V(Ge)⁰ (site 1 of 2) in Ge₃SiO₈ [C2/m, No. 12] (48-atom cell) was studied in r2SCAN, where its mean outward displacement of first-shell atoms from the defect site equals 0.075 Å and its largest displacement magnitude among host-lattice atoms equals 0.260 Å.
Bi(Sb)⁰ (site 1 of 2) in GeBi₂Sb₂Te₇ [P3m1, No. 156] (36-atom cell) was studied in rev-vdW-DF2, where its mean outward displacement of first-shell atoms from the defect site equals 0.050 Å and its largest displacement magnitude among host-lattice atoms equals 0.067 Å.
A neutral V vacancy in ZrVSi [P4/nmm] (24-atom cell) was studied in PBE, where its mean outward displacement of first-shell atoms from the defect site equals -0.018 Å and its largest displacement magnitude among host-lattice atoms equals 0.032 Å.
A neutral Ir-on-I antisite in La2Ir2I [P63/mmc] (30-atom cell) was studied in PBE, where its mean outward displacement of first-shell atoms from the defect site equals -0.353 Å and its largest displacement magnitude among host-lattice atoms equals 0.405 Å.
Within PBEsol, a neutral O vacancy (next to 1 Cu and 3 Ga) in Cu2InGaO4 [P-3m1] (32-atom cell) is found to have a mean outward displacement of first-shell atoms from the defect site of -0.085 Å and a largest displacement magnitude among host-lattice atoms of 0.497 Å.
A neutral Cu vacancy in CuCr2Se4 [Fd-3m] (28-atom cell) was studied in LDA, where its mean outward displacement of first-shell atoms from the defect site equals -0.108 Å and its largest displacement magnitude among host-lattice atoms equals 0.120 Å.
Within PBE, V(Pd)⁰ (site 2 of 3) in PtPd₅Si₃ [Amm2, No. 38] (36-atom cell) is found to have a mean outward displacement of first-shell atoms from the defect site of -0.042 Å and a largest displacement magnitude among host-lattice atoms of 0.299 Å.
Within r2SCAN, V(Mg)⁰ (site 1 of 2) in MgZnO₂ [Cm, No. 8] (36-atom cell) is found to have a mean outward displacement of first-shell atoms from the defect site of 0.280 Å and a largest displacement magnitude among host-lattice atoms of 0.538 Å.
Within r2SCAN, a neutral Si-on-Pt antisite in HfPtSi2 [Pmc21] (32-atom cell) is found to have a mean outward displacement of first-shell atoms from the defect site of 0.052 Å and a largest displacement magnitude among host-lattice atoms of 0.154 Å.
Within LDA, V(Nb)⁰ (site 1 of 2) in NaLiNb₂O₆ [R3, No. 146] (40-atom cell) is found to have a mean outward displacement of first-shell atoms from the defect site of 0.225 Å and a largest displacement magnitude among host-lattice atoms of 0.881 Å.
Within PBEsol, V(Ti)⁰ in ZrTiN₂ [P-6m2, No. 187] (36-atom cell) is found to have a mean outward displacement of first-shell atoms from the defect site of 0.115 Å and a largest displacement magnitude among host-lattice atoms of 0.125 Å.
Within PBEsol, a neutral Si-on-Ge antisite in Zn2GeSiN4 [Pc] (32-atom cell) is found to have a mean outward displacement of first-shell atoms from the defect site of -0.093 Å and a largest displacement magnitude among host-lattice atoms of 0.100 Å.
A neutral As vacancy in MoAs [P63/mmc] (32-atom cell) was studied in r2SCAN, where its mean outward displacement of first-shell atoms from the defect site equals 0.039 Å and its largest displacement magnitude among host-lattice atoms equals 0.109 Å.
Si(Sn)⁰ (site 2 of 4) in Sn₂Si₅ [R3m, No. 160] (42-atom cell) was studied in r2SCAN, where its mean outward displacement of first-shell atoms from the defect site equals -0.179 Å and its largest displacement magnitude among host-lattice atoms equals 0.217 Å.
Within r2SCAN, N(C)⁰ in Nb₂CN [Imm2, No. 44] (32-atom cell) is found to have a mean outward displacement of first-shell atoms from the defect site of 0.002 Å and a largest displacement magnitude among host-lattice atoms of 0.013 Å.
Within LDA, V(Cd)⁰ in spinel CdAl₂S₄ (28-atom cell) is found to have a mean outward displacement of first-shell atoms from the defect site of -0.053 Å and a largest displacement magnitude among host-lattice atoms of 0.070 Å.